Calculated properties

r²SCAN+rVV10 predicts that an inhibitor layer of (tert-butyl)(dimethylamino)dimethylsilane (bound by SiMe2(tBu)(NMe2) + H* → SiC6H15* + C2H7N) on amorphous Al2O3 with 7.2 OH/nm² (1.11 nm² cell) (remark: this method missed its lab check on layers' densities and losses; one patch of a glass that a learned potential made; the slab has a lower form; this layer may not form) has a reaction energy per added molecule (from 0 to 0.9 per nm²) of -1.30 eV, a reaction energy per added molecule (from 0.9 to 1.8 per nm²) of -1.22 eV and a reaction energy per added molecule (from 1.8 to 2.7 per nm²) of -0.06 eV. rev-vdW-DF2 gives an ordered monolayer of the thiol C12H26S (R-SH → RS* + ½ H2, R = dodecyl) on clean Ru(0001) single-crystal surface (remark: not checked against measurements; a small difference, which magnifies errors) a reaction energy per added molecule (on going from 3.97 to 4.54 per nm², negative if favourable) of -3.1 eV and a reaction energy per added molecule (on going from 4.54 to 5.29 per nm², negative if favourable) of -2.7 eV.